Computed values

With DFT (r2SCAN), we obtain for CdCeAsO (P4/nmm) a hole mass (in the ab plane) of 21 m_e and a hole mass (along c) of 11 m_e. With r2SCAN+rVV10, we obtain for SrCaPI (R3m) a hole mass (in the ab plane) of 2.2 m_e and a hole mass (along c) of 3.2 m_e. Calculations on Ta2Fe2O7 (C2/m) with r2SCAN+U yield a hole mass (along b) of 5.5 m_e. Calculations on C10H18N2S2 (C2/c) with r2SCAN+rVV10 yield a hole mass (along c) of 11 m_e and a hole mass (along b) of 47 m_e. Calculations on C3H6IN3S2 (C2/c) with r2SCAN+rVV10 yield a hole mass (along [101]) of 2.5 m_e, a hole mass (along b) of 22 m_e and a hole mass (at 16° from [10−1]) of 42 m_e. With r2SCAN+rVV10, we obtain for MoW3Te2Se6 (P3m1) a hole mass (in the ab plane) of 0.61 m_e. Calculations on Eu2(C2O4)(HPO3)2·4H2O (P-1) with DFT (r2SCAN) yield a hole mass (at 8° from [011]) of 5.3 m_e, a hole mass (at 22° from [101]) of 7.2 m_e and a hole mass (at 8° from [11−1]) of 17 m_e. With DFT (r2SCAN), we obtain for CsNbO3 (P21/c) a hole mass (at 6° from a) of 2.8 m_e and a hole mass (at 6° from the normal to the ab plane) of 14 m_e. Calculations on CsSeS (P-1) with r2SCAN+rVV10 yield a hole mass (at 15° from [110]) of 1.2 m_e, a hole mass (at 7° from [1−10]) of 1.8 m_e and a hole mass (at 7° from c) of 7.4 m_e. Calculations on GeAs2Se4 (R-3m) with r2SCAN+rVV10 yield a hole mass (in the ab plane) of 0.39 m_e and a hole mass (along c) of 0.25 m_e. With r2SCAN+rVV10, we obtain for C18H34Ge4S2 (P-1) a hole mass (along b) of 1.2 m_e. Calculations on Zn2In2O5 (P63/mmc) with DFT (r2SCAN) yield a hole mass (in the ab plane) of 2.2 m_e and a hole mass (along c) of 12 m_e. Calculations on Zn2PbTl3F9 (P-3m1) with DFT (r2SCAN) yield a hole mass (in the ab plane) of 1.4 m_e and a hole mass (along c) of 1.2 m_e. Calculations on Cs2B12Br12 (R-3) with r2SCAN+rVV10 yield a hole mass (in the ab plane) of 17 m_e and a hole mass (along c) of 31 m_e. Calculations on AlCa3Sb3 (Pnma) with r2SCAN+rVV10 yield a hole mass (along c) of 0.36 m_e, a hole mass (along b) of 0.40 m_e and a hole mass (along a) of 0.66 m_e. Calculations on NbCuO3 (Pnma) with DFT (r2SCAN) yield a hole mass (along b) of 5.2 m_e, a hole mass (along a) of 6.2 m_e and a hole mass (along c) of 6.4 m_e. With r2SCAN+rVV10, we obtain for AsOF (P21) a hole mass (along b) of 1.2 m_e, a hole mass (along a) of 2.5 m_e and a hole mass (normal to the ab plane) of 4.5 m_e. With r2SCAN+rVV10, we obtain for Sn2HgMgAs4 (I-4) a hole mass (in the ab plane) of 0.47 m_e and a hole mass (along c) of 0.44 m_e. With r2SCAN+rVV10, we obtain for SnGe2S6 (C2/c) a hole mass (at 8° from the normal to the bc plane) of 1.3 m_e, a hole mass (along b) of 1.6 m_e and a hole mass (at 8° from c) of 3.7 m_e. Calculations on C20H22Ag2F12O4S4 (P-1) with r2SCAN+rVV10 yield a hole mass (at 9° from the normal to the bc plane) of 9.4 m_e and a hole mass (at 20° from the normal to the ac plane) of 24 m_e. Calculations on Ca4Sb3 (Pbam) with r2SCAN+rVV10 yield a hole mass (along b) of 0.63 m_e, a hole mass (along a) of 1.4 m_e and a hole mass (along c) of 3.0 m_e. With DFT (r2SCAN), we obtain for RaBAsO5 (P3121) a hole mass (in the ab plane) of 39 m_e and a hole mass (along c) of 0.80 m_e. Calculations on ReFeCa2O6 (P21/c) with r2SCAN+U yield a hole mass (at 3° from the normal to the ab plane) of 0.69 m_e, a hole mass (along b) of 6.3 m_e and a hole mass (at 3° from a) of 6.4 m_e. Calculations on RbAg2F7 (C2/c) with DFT (r2SCAN) yield a hole mass (at 7° from the normal to the ab plane) of 6.0 m_e, a hole mass (along b) of 6.9 m_e and a hole mass (at 7° from a) of 8.3 m_e. Calculations on CaAg2HgCl6 (R3) with r2SCAN+rVV10 yield a hole mass (in the ab plane) of 2.9 m_e and a hole mass (along c) of 2.1 m_e. With r2SCAN+U, we obtain for MgFeGeO4 (Imma) a hole mass (along c) of 5.0 m_e, a hole mass (along b) of 14 m_e and a hole mass (along a) of 21 m_e. With r2SCAN+rVV10, we obtain for CH3NH3SnCl3 (Pm) a hole mass (along b) of 0.38 m_e, a hole mass (at 2° from the normal to the bc plane) of 0.43 m_e and a hole mass (at 2° from c) of 1.3 m_e. With DFT (r2SCAN), we obtain for C-type GaP3O9 (Cc) a hole mass (at 15° from the normal to the bc plane) of 5.9 m_e, a hole mass (at 15° from c) of 12 m_e and a hole mass (along b) of 16 m_e. Calculations on VNbPbO6 (P3) with DFT (r2SCAN) yield a hole mass (in the ab plane) of 1.2 m_e and a hole mass (along c) of 1.0 m_e. With DFT (r2SCAN), we obtain for Li2Ag4P6O18·2H2O (P-1) a hole mass (at 15° from c) of 6.6 m_e and a hole mass (at 20° from the normal to the ac plane) of 16 m_e. Calculations on VFr2Cl6 (I4/mmm) with r2SCAN+U+rVV10 yield a hole mass (in the ab plane) of 5.0 m_e and a hole mass (along c) of 38 m_e. With r2SCAN+rVV10, we obtain for HfRb2BrCl5 (I4mm) a hole mass (in the ab plane) of 2.3 m_e and a hole mass (along c) of 0.99 m_e.